First-principles data

Task: estimate the r²SCAN result for TlCaIO$_6$ (space group P-31c).
Answer: quadrupole coupling size (O) 8.43 MHz and highest NQR line (O) 2.35 MHz

Q: What does r2SCAN+rVV10 give for Cs$_4$AtBr$_3$ (space group Cmmm)?
A: The field gradient Vzz (At) is 2.38 ×10²¹ V/m² and the field gradient's asymmetry (At) is 0.77.

Task: estimate the r²SCAN result for ScGeO (space group P4/nmm).
Answer: shear modulus 51.0 GPa, Young's modulus 132 GPa, Poisson ratio 0.30, density 4.73 g/cm³, hydrostatic bulk modulus 107 GPa and universal anisotropy index 2.6

Q: What does r²SCAN give for AgPdGaO$_4$ (space group Imma)?
A: The gap slope with pressure is -0.8 meV/GPa, the theoretical gap slope with log volume is 0.13 eV, the theoretical least direct gap slope with log volume is -1.39 eV and the hydrostatic bulk modulus is 162 GPa.

Q: What does HSE06 give for CsAg$_2$I$_3$ (space group Pnma)?
A: The theoretical least direct gap is 3.36 eV, the theoretical band gap with spin-orbit coupling is 3.06 eV and the theoretical least direct gap with spin-orbit coupling is 3.06 eV.

Q: What does r²SCAN give for SrIrCuGa (space group R3m)?
A: The volume is 21.4 Å³/atom.

Task: estimate the r2SCAN+rVV10 result for Tl$_2$MnUSe$_4$ (space group P2/m).
Answer: states at Fermi level with spin-orbit coupling 0.26 per eV per atom

Task: estimate the r²SCAN result for Mg3Bi (space group P63/mmc).
Answer: plasma frequency 5.86 eV, rms Fermi velocity 9.24 ×10⁵ m/s, resistivity times mean free path 13.7 ×10⁻¹⁶ Ω m², lowest plasma frequency 5.33 eV, highest plasma frequency 6.78 eV and resistivity times mean free path along best axis 10.6 ×10⁻¹⁶ Ω m²

Q: What does r2SCAN shifted to the HSE06 gap give for Sr$_3$Ir$_2$H$_{12}$ (space group P-3m1)?
A: The onset of direct absorption at 1 per μm is 4.89 eV, the theoretical onset above band gap is 0.12 eV, the onset of direct absorption at 10 per μm is 5.41 eV, the direct absorption at 589 nm is 0.00 per μm and the efficiency of an ideal solar cell 0.5 μm thick by direct absorption is 0.0 %.

Task: estimate the HSE06 result for Cs$_3$Tm$_3$NpS$_8$ (space group R-3m) (remark: 4f levels left out).
Answer: theoretical least direct gap 2.95 eV

Task: estimate the r²SCAN result for MoCr$_2$Ge (space group Ama2).
Answer: log moment slope with log volume 3.81 and hydrostatic bulk modulus 139 GPa

Task: estimate the r²SCAN result for Nb$_{12}$Sn$_3$Ge (space group Pmmm).
Answer: unscreened plasma energy of free electrons 2.97 eV, least unscreened plasma energy over polarisations 2.90 eV, lowest plasmon 19.44 eV, sunlight absorbed by an opaque piece 40 %, daylight through a 10 nm film 18 % and width of hyperbolic range 0.00 eV

Task: estimate the r²SCAN result for DyPtGa (space group Pnma).
Answer: volume 19.3 Å³/atom

Task: estimate the r²SCAN result for Sr$_2$NiN$_2$ (space group I4/mmm).
Answer: hole mass (in the ab plane) 4.3 m_e and hole mass (along c) 19 m_e

Task: estimate the r²SCAN result for PdPtAl (space group Pnma).
Answer: mean Bader basin volume (Pd) 17.5 Å³, mean Bader basin volume (Pt) 20.5 Å³ and mean Bader basin volume (Al) 5.3 Å³

Q: What does HSE06 give for MnFe$_3$S$_4$ (space group P-43m)?
A: The theoretical least direct gap is 2.59 eV.

Q: What does r²SCAN give for Sm3ReO8 (space group P21/c)?
A: The mean electron effective mass is 2.80 m_e.

Q: What does r²SCAN give for CaYRhGa (space group Amm2)?
A: The bulk modulus is 62 GPa.

Q: What does r²SCAN give for Pd$_7$SbTe$_2$ (space group I4/mmm)?
A: The mean Bader charge (Pd) is -0.15 e, the mean Bader charge (Sb) is 0.59 e and the mean Bader charge (Te) is 0.22 e.

Task: estimate the r²SCAN result for BaRhAsF (space group P4/nmm).
Answer: unscreened plasma energy of free electrons 3.16 eV, least unscreened plasma energy over polarisations 0.12 eV, sunlight absorbed by an opaque piece 64 %, daylight through a 10 nm film 43 % and mean interband ε2 from 800 to 2500 nm 4.8

Q: What does r²SCAN give for Ba$_8$NiPdAu$_2$ (space group P2/m)?
A: The states at Fermi level with spin-orbit coupling is 0.57 per eV per atom.

Q: What does r²SCAN give for Nb$_3$InSn (space group P2$_1$/m)?
A: The plasma frequency is 3.73 eV, the rms Fermi velocity is 4.70 ×10⁵ m/s, the resistivity times mean free path is 17.6 ×10⁻¹⁶ Ω m², the lowest plasma frequency is 3.46 eV, the highest plasma frequency is 4.13 eV and the resistivity times mean free path along best axis is 14.3 ×10⁻¹⁶ Ω m².

Task: estimate the r²SCAN result for Ca$_4$Ni$_2$Ga$_3$ (space group C2/m).
Answer: electrons per atom (filled shells, Ni 3d) 9.0, band centre from the Fermi level (filled shells, Ni 3d) -1.92 eV, electrons per atom (filled shells, Ga 4s) 1.5, band centre from the Fermi level (filled shells, Ga 4s) -6.32 eV, electrons per atom (filled shells, Ga 4p) 2.9 and band centre from the Fermi level (filled shells, Ga 4p) -2.36 eV

Task: estimate the r²SCAN result for Sr$_2$Pt$_4$Ga$_3$P (space group P-4m2).
Answer: states at the Fermi level per eV per atom of its element (Sr 4d) 0.34, states at the Fermi level per eV per atom of its element (Pt 5d) 0.29, states at the Fermi level per eV per atom of its element (Ga 4s) 0.081, states at the Fermi level per eV per atom of its element (Ga 4p) 0.43 and states at the Fermi level per eV per atom of its element (P 3p) 0.24